LAK + Landauer transport run on Ni at the Σ5 (310)[001] symmetric tilt grain boundary in bcc Mo, substituting for Mo, 6.37 solute atoms per nm² (remark: the same calculation in r2SCAN missed its lab check on pure metals' clean boundaries; the solute changed the boundary's structure) finished: specific resistance added to the clean boundary's = 0.268 fΩ m², specific resistance = 0.971 fΩ m², mean electron reflection probability = 53.5 %, Landauer conductance per area = 0.5510 ×10¹⁵ S/m²
r2SCAN ΔSCF run on amorphous HfO2 and amorphous SiO2 between TiN(001) electrodes with 1.7 more O per nm², Si atom (bonded to 5 O at 1.63 to 1.81 Å; bonded to the added O; 3.8 Å into the amorphous SiO2 from the electrode's outer plane) at interstitial O (2.0 Å into the amorphous SiO2 from the electrode's outer plane) in a stack (remark: atoms' shifts narrowly missed their lab check; one small model of the interface; the oxide's binding energies are probably too high) finished: core-level Si 2p binding energy (from the Fermi level, calibrated to one measured line) = 102.97 eV
r2SCAN+rVV10 run on SiH3(NMe2) adsorbed on bare monoclinic HfO2(-111), coverage 0.76 per nm², intact finished: deformation energy of the surface = 1.71 eV, deformation energy of the adsorbate = 2.52 eV, interaction energy of the deformed adsorbate and surface = -6.10 eV, nonlocal dispersion term of the adsorption energy = -0.54 eV
r2SCAN+rVV10 run on adsorbate-free Cu (111) facet, C atom (bonded to 3 H and C) of intact adsorbed EtOH, coverage 1.14 per nm² finished: shortest bond length C-H = 1.09 Å, longest bond length C-H = 1.10 Å, bond length C-C = 1.51 Å, height above the adsorbate-free surface's top heavy atom = 3.4 Å
PBE0-D3(BJ)/SMD//B3LYP-D4 with 12 explicit outer waters run on aqueous-phase ligand exchange between [MoCl4(H2O)2] and Cl⁻ yielding [MoCl5(H2O)]⁻ + H2O (remark: the same calculation in ωB97M-V/SMD missed its lab check; the method's mean absolute error on like measurements is 2.2 log units) finished: log10 of the binding constant at 25 °C = -3.1
a collision-limit estimate on ωB97M(2)//PBE0-D3(BJ) run on gas-phase reaction InCl2(OSiH3) → InCl(OSiH3) + Cl (remark: not checked against measurements) finished: log10 of an upper bound on the high-pressure rate constant in s⁻¹ (200 °C) = -22.9, log10 of an upper bound on the high-pressure rate constant in s⁻¹ (300 °C) = -15.9, log10 of an upper bound on the high-pressure rate constant in s⁻¹ (400 °C) = -11.0
r2SCAN+rVV10 run on tetragonal (P42/nmc) HfO2 with Zn on 9.38% of the cation sites and compensating vacancies on 4.69% of the O sites, stress-free, one quasi-random Hf29Zn3O61 cell (remark: the tetragonal cell is distorted, and is tetragonal only on average) finished: effective coordination number of Zn = 4.3, mean bond length of Zn = 2.025 Å, effective coordination number of Hf = 6.7, mean bond length of Hf = 2.130 Å, effective coordination number of O = 3.4, mean bond length of O = 2.126 Å
r2SCAN-D4//ωB97X-D3(BJ) run on gas-phase ion-pair formation e⁻ + TeMeBr → TeMe⁺ + Br⁻ + e⁻ (remark: not checked against measurements) finished: thermochemical threshold energy at 0 K = 7.18 eV
r2SCAN+rVV10 run on cubic AlSb (space group F-43m, #216), tungsten at an interstitial site (W_i) (remark: the spin is unsure; a lower state may be missing) finished: unpaired electrons (charge +2) = 2, unpaired electrons (charge +1) = 1, unpaired electrons (charge 0) = 0.0, unpaired electrons (charge -1) = 1, local moment on the W atom (charge +2, in its PAW sphere) = 1.33 μB, local moment on the W atom (charge +1, in its PAW sphere) = 0.67 μB
DFT (r2SCAN) run on monoclinic Hf0.5Zr0.5O2 (P21/c) alloyed with Mg and W at 3.12% and 3.12% of the metal sites, respectively, stress-free, one quasi-random Hf15Zr15MgWO64 cell (remark: not checked against measurements) finished: shortest edge of the pseudocubic cell = 5.126 Å, middle edge of the pseudocubic cell = 5.190 Å, longest edge of the pseudocubic cell = 5.306 Å
r2SCAN molecular dynamics run on bare Si(100)-p(2×2) surface with asymmetric dimers, recoil ejection of Si from the surface, kick along the outward normal to the Si atom, which has 4 Si-Si bonds to the surface and lies 1.46 Å below the highest atom, 1.18 nm² cell at 0 K, one trajectory after a recoil of 10.49 eV finished: rise of the Si (at 58.78 fs) = 3.55 Å, rise of the Si (at 72.53 fs) = 4.06 Å, rise of the Si (at 89.35 fs) = 4.57 Å, rise of the Si (at 109.74 fs) = 5.07 Å
DFT (r2SCAN) run on Mo-decorated (10-11)[1-210] symmetric tilt grain boundary in hcp Ru, substituting for Ru, 1.52 solute atoms per nm² finished: shortest Mo-Ru distance = 2.62 Å, Bader charge of the Mo solute = 0.85 e, expansion normal to the boundary, relative to the clean one = 0.02 Å
optB88-vdW//rev-vdW-DF2 run on reaction CoCp2* → Co(cyclo[CCHCHCHCH])(Cp)* + H* on Co/Si-terminated CoSi(100) precovered with 20.5 Co per nm², 1.56 nm² cell (remark: the same calculation in rev-vdW-DF2 missed its lab check on clean surfaces' barriers) finished: energy of the transition state relative to the gas-phase reactant = -1.12 eV, energy of the transition state less that on the clean surface, both relative to the gas = 0.06 eV
DFT (r2SCAN) run on am-InGaZnO4, O atom (bonded to 2 Ga and 1 Zn; 3.30 Å from the defect) at interstitial H (charge +1; as a hydroxyl; nearest metals Zn at 2.2 Å, Zn at 2.4 Å, In at 2.5 Å, Ga at 2.7 Å and Ga at 2.8 Å) (remark: not checked against measurements; a learned potential made the glass; without the cell's charged background, about 0.2 eV higher per unit of positive charge; with the core hole its sign may differ) finished: initial-state O 1s binding-energy shift (relative to its element's mean in the defect-free film) = 0.64 eV, initial-state O 1s binding-energy shift (relative to the same atom without the defect) = 0.55 eV
a collision-limit estimate on CCSD(T)//PBE0-D3(BJ) with Lindemann falloff run on gas-phase reaction SiCl3OC(CH3)(CHC(CH3)(O)) → SiCl3OC(CH3)(CHCO) + CH3 (remark: not checked against measurements) finished: log10 of an upper bound on the rate constant in s⁻¹ (300 °C, in 100 Pa of N2) = -13.7
DFT (r2SCAN) run on ZB InP, boron at an interstitial site (B_i), in the lowest form on its migration path (remark: a rival form or path lies close; this method missed its lab check) finished: relaxation volume (charge +1, Fermi level at the valence band top) = 20.6 Å³, relaxation volume (charge +1, Fermi level at the conduction band bottom) = 34.3 Å³
LC-ωPBE-D3(BJ)/SMD//B3LYP-D4 run on reaction of Si(OH)3(OB(OH)2) with HF in water to yield B(OH)3 and SiF(OH)3, undissociated molecules at 1 mol/L in pure water, no explicit solvent (remark: ωB97M-V favors borates' fluorination far too much, to judge by measurements; the continuum hydrates HF too weakly) finished: Gibbs energy of reaction at 25 °C = -43.7 kJ/mol
DFT (r2SCAN) run on amorphous InGaZnO_x (In/Ga/Zn molar ratio 1/1/2), In atom (neighbours O at 2.08, 2.11, 2.14, 2.15 and 2.23 Å; nearest metal Zn at 3.06 Å; 4.76 Å from the defect) at an O vacancy (charge +1; the missing O was bonded to 2 In, 1 Ga and 1 Zn; nearest metals Ga at 1.9 Å, In at 2.1 Å, Zn at 2.5 Å, In at 2.7 Å and Ga at 3.0 Å) (remark: not checked against measurements; a learned potential made the glass; this method's Ga and In couplings were 30 to 70% too small in two measured radicals; the isotropic part lacks core polarization; this form is never the stable one in HSE06) finished: isotropic ¹¹⁵In hyperfine coupling = 150 MHz, principal ¹¹⁵In hyperfine value (smallest in size) = 145 MHz, principal ¹¹⁵In hyperfine value (middle in size) = 146 MHz, principal ¹¹⁵In hyperfine value (largest in size) = 159 MHz
rev-vdW-DF2 run on N in place of one Si atom 5.0 Å below the Ni/Si-terminated NiSi(010) surface, axes b < a < c finished: height of N above the clean surface's top atoms = -5.09 Å, displacement of N from the lattice site = 0.71 Å, distance from N to the nearest Si = 1.93 Å, distance from N to the nearest Ni = 1.96 Å, Bader charge of N = -1.50 e, largest displacement of a host atom = 0.38 Å
RPBE//rev-vdW-DF2 run on C2H6 on the Al/Rh-terminated (110) surface of RhAl (remark: the same calculation in rev-vdW-DF2 missed its lab check) finished: adsorption energy (negative if bound) = 0.17 eV, formation energy (against CH4(g) and H2(g)) = 0.99 eV
RPBE//r2SCAN+rVV10 run on otherwise H-covered Si(110), reaction Cl* + H* → HCl(g) (recombinative desorption) at two bonded surface atoms (Ge-Cl and Ge-H), 1.25 nm² cell (remark: not checked against measurements) finished: reaction energy (to the separated products) = 1.44 eV, reaction energy (to the adsorbed products, before desorption) = 1.55 eV, desorption energy of the gaseous product = -0.11 eV
r2SCAN+rVV10 with HSE06 band edges run on 2H-WS2, tungsten-site lead (PbW) (remark: spin-orbit coupling matters here, and is left out; a lower state may be missing) finished: transition level above valence band (0/-1) = 0.40 eV, transition level below conduction band (0/-1) = 1.18 eV
DFT (r2SCAN) run on TiSi (space group Pnma), free-standing 1.25 nm thick (001) film, 20 atomic layers, both faces Si/Ti-terminated and cut 1.13 Å above the next Si/Ti layer, 300 K, current along [010] (remark: not checked against measurements) finished: ballistic conductance per width = 5.26 G₀/nm, ballistic conductance per cross-sectional area = 0.327 ×10¹⁵ S/m², ratio to the bulk's ballistic conductance per area = 1.30, ratio to the bulk's conductivity (at the same constant relaxation time) = 0.887
transition-state theory on r2SCAN-D4//PBE0-D3(BJ) run on the gas-phase reaction SbF3 + H2O → SbF2(OH) + HF (remark: not checked against measurements; the saddle lies below the separated products; the barrier from the reactants' complex may be much higher) finished: log10 of the rate per molecule in s⁻¹ under 100 Pa of the co-reactant (200 °C) = 0.7, log10 of the rate per molecule in s⁻¹ under 100 Pa of the co-reactant (300 °C) = 1.0, log10 of the rate per molecule in s⁻¹ under 100 Pa of the co-reactant (400 °C) = 1.3